DFT results

compound	case	functional	remark	Bader charge of Mo (ground state) [e]	Bader charge of Mo (with the core hole, counting its charge) [e]
Mo(110) (clean surface)	surface Mo atom (bonded to 10 Mo, and to S of the adsorbate; 0.1 Å above the adsorbate-free surface's top heavy atom; one of 2 alike) beside intact adsorbed H2S, coverage 0.89 per nm²	r²SCAN on r²SCAN+rVV10 geometries	at best metastable, as a reacted form is lower	0.10	-0.34